{"formula": "Ba4NiSbO8", "sg": "Cmmm", "xc": "r2SCAN+U", "rms displacement u_rms of Sb along [100] at T = 298 K [angstrom]": 0.063, "rms vibrational amplitude of Sb in the b direction at 298 K [angstrom]": 0.061, "root-mean-square displacement of antimony along the c axis at 298 K [angstrom]": 0.063, "rms displacement u_rms of O along [100] at T = 298 K [angstrom]": 0.094, "rms vibrational amplitude of O in the b direction at 298 K [angstrom]": 0.088, "root-mean-square displacement of oxygen along the c axis at 298 K [angstrom]": 0.093}
{"formula": "chalcopyrite GaAlAs2", "xc": "r2SCAN", "root-mean-square displacement of gallium along the c axis at 298 K [angstrom]": 0.090, "u_rms of Ga perpendicular to c at 298 K [angstrom]": 0.091, "root-mean-square displacement of aluminum along the c axis at 298 K [angstrom]": 0.090, "u_rms of Al perpendicular to c at 298 K [angstrom]": 0.090, "root-mean-square displacement of arsenic along the c axis at 298 K [angstrom]": 0.083, "u_rms of As perpendicular to c at 298 K [angstrom]": 0.084}
{"formula": "Ba2Sr(BO3)2", "sg": "C2/m", "xc": "r2SCAN", "rms displacement u_rms of B along [100] at T = 298 K [angstrom]": 0.080, "rms vibrational amplitude of B in the b direction at 298 K [angstrom]": 0.084, "root-mean-square displacement of boron along the c axis at 298 K [angstrom]": 0.091, "rms displacement u_rms of O along [100] at T = 298 K [angstrom]": 0.096, "rms vibrational amplitude of O in the b direction at 298 K [angstrom]": 0.096, "root-mean-square displacement of oxygen along the c axis at 298 K [angstrom]": 0.129}
{"formula": "K3MoO3(PO4)", "sg": "C2/m", "xc": "r2SCAN", "rms displacement u_rms of P along [100] at T = 298 K [angstrom]": 0.086, "rms vibrational amplitude of P in the b direction at 298 K [angstrom]": 0.103, "root-mean-square displacement of phosphorus along the c axis at 298 K [angstrom]": 0.094, "rms displacement u_rms of O along [100] at T = 298 K [angstrom]": 0.123, "rms vibrational amplitude of O in the b direction at 298 K [angstrom]": 0.137, "root-mean-square displacement of oxygen along the c axis at 298 K [angstrom]": 0.120}
{"formula": "KNdS2", "sg": "R-3m", "xc": "r2SCAN+rVV10", "root-mean-square displacement of potassium along the c axis at 298 K [angstrom]": 0.111, "u_rms of K perpendicular to c at 298 K [angstrom]": 0.127, "root-mean-square displacement of neodymium along the c axis at 298 K [angstrom]": 0.100, "u_rms of Nd perpendicular to c at 298 K [angstrom]": 0.082, "root-mean-square displacement of sulfur along the c axis at 298 K [angstrom]": 0.097, "u_rms of S perpendicular to c at 298 K [angstrom]": 0.093}
{"formula": "Na3Tl3GeI8", "sg": "R-3m", "xc": "r2SCAN+rVV10", "root-mean-square displacement of iodine along the c axis at 298 K [angstrom]": 0.174, "u_rms of I perpendicular to c at 298 K [angstrom]": 0.171}
{"formula": "Li2WO3(TeO3)", "sg": "P21/c", "xc": "r2SCAN", "rms displacement u_rms of Te along [100] at T = 298 K [angstrom]": 0.073, "rms vibrational amplitude of Te in the b direction at 298 K [angstrom]": 0.084, "root-mean-square displacement of tellurium along the c axis at 298 K [angstrom]": 0.080, "rms displacement u_rms of O along [100] at T = 298 K [angstrom]": 0.098, "rms vibrational amplitude of O in the b direction at 298 K [angstrom]": 0.105, "root-mean-square displacement of oxygen along the c axis at 298 K [angstrom]": 0.102}
{"formula": "Mn2PtS6", "sg": "C2/m", "xc": "r2SCAN+rVV10", "rms displacement u_rms of Mn along [100] at T = 298 K [angstrom]": 0.093, "rms vibrational amplitude of Mn in the b direction at 298 K [angstrom]": 0.075, "root-mean-square displacement of manganese along the c axis at 298 K [angstrom]": 0.092, "rms displacement u_rms of Pt along [100] at T = 298 K [angstrom]": 0.086, "rms vibrational amplitude of Pt in the b direction at 298 K [angstrom]": 0.062, "root-mean-square displacement of platinum along the c axis at 298 K [angstrom]": 0.078}
{"formula": "(H3O)2ZrF6", "sg": "C2/c", "xc": "r2SCAN+rVV10", "rms displacement u_rms of Zr along [100] at T = 298 K [angstrom]": 0.103, "rms vibrational amplitude of Zr in the b direction at 298 K [angstrom]": 0.087, "root-mean-square displacement of zirconium along the c axis at 298 K [angstrom]": 0.082, "rms displacement u_rms of O along [100] at T = 298 K [angstrom]": 0.133, "rms vibrational amplitude of O in the b direction at 298 K [angstrom]": 0.117, "root-mean-square displacement of oxygen along the c axis at 298 K [angstrom]": 0.156}
{"formula": "HfZr3O8", "sg": "P1", "xc": "r2SCAN", "rms displacement u_rms of Hf along [100] at T = 298 K [angstrom]": 0.054, "rms vibrational amplitude of Hf in the b direction at 298 K [angstrom]": 0.054, "root-mean-square displacement of hafnium along the c axis at 298 K [angstrom]": 0.053, "rms displacement u_rms of Zr along [100] at T = 298 K [angstrom]": 0.055, "rms vibrational amplitude of Zr in the b direction at 298 K [angstrom]": 0.055, "root-mean-square displacement of zirconium along the c axis at 298 K [angstrom]": 0.054}
{"formula": "SrCa2CuF8", "sg": "P-1", "xc": "r2SCAN", "rms displacement u_rms of Cu along [100] at T = 298 K [angstrom]": 0.125, "rms vibrational amplitude of Cu in the b direction at 298 K [angstrom]": 0.104, "root-mean-square displacement of copper along the c axis at 298 K [angstrom]": 0.094, "rms displacement u_rms of F along [100] at T = 298 K [angstrom]": 0.126, "rms vibrational amplitude of F in the b direction at 298 K [angstrom]": 0.116, "root-mean-square displacement of fluorine along the c axis at 298 K [angstrom]": 0.116}
{"formula": "Ba3YFe2O9", "sg": "P3m1", "xc": "r2SCAN+U", "root-mean-square displacement of oxygen along the c axis at 298 K [angstrom]": 0.094, "u_rms of O perpendicular to c at 298 K [angstrom]": 0.096}
{"formula": "TcO2", "sg": "P21/c", "xc": "r2SCAN", "rms displacement u_rms of Tc along [100] at T = 298 K [angstrom]": 0.051, "rms vibrational amplitude of Tc in the b direction at 298 K [angstrom]": 0.049, "root-mean-square displacement of technetium along the c axis at 298 K [angstrom]": 0.050, "rms displacement u_rms of O along [100] at T = 298 K [angstrom]": 0.070, "rms vibrational amplitude of O in the b direction at 298 K [angstrom]": 0.072, "root-mean-square displacement of oxygen along the c axis at 298 K [angstrom]": 0.071}
{"formula": "BaGaAlSe4", "sg": "P4/nbm", "xc": "r2SCAN+rVV10", "root-mean-square displacement of barium along the c axis at 298 K [angstrom]": 0.145, "u_rms of Ba perpendicular to c at 298 K [angstrom]": 0.109, "root-mean-square displacement of gallium along the c axis at 298 K [angstrom]": 0.085, "u_rms of Ga perpendicular to c at 298 K [angstrom]": 0.119, "root-mean-square displacement of aluminum along the c axis at 298 K [angstrom]": 0.092, "u_rms of Al perpendicular to c at 298 K [angstrom]": 0.113}
{"formula": "MnGa2AlS6", "sg": "C2/c", "xc": "r2SCAN", "rms displacement u_rms of Al along [100] at T = 298 K [angstrom]": 0.094, "rms vibrational amplitude of Al in the b direction at 298 K [angstrom]": 0.087, "root-mean-square displacement of aluminum along the c axis at 298 K [angstrom]": 0.091, "rms displacement u_rms of S along [100] at T = 298 K [angstrom]": 0.106, "rms vibrational amplitude of S in the b direction at 298 K [angstrom]": 0.092, "root-mean-square displacement of sulfur along the c axis at 298 K [angstrom]": 0.087}
{"formula": "CaSiTeO6", "sg": "P312", "xc": "r2SCAN", "root-mean-square displacement of calcium along the c axis at 298 K [angstrom]": 0.071, "u_rms of Ca perpendicular to c at 298 K [angstrom]": 0.083, "root-mean-square displacement of silicon along the c axis at 298 K [angstrom]": 0.073, "u_rms of Si perpendicular to c at 298 K [angstrom]": 0.057, "root-mean-square displacement of tellurium along the c axis at 298 K [angstrom]": 0.066, "u_rms of Te perpendicular to c at 298 K [angstrom]": 0.050}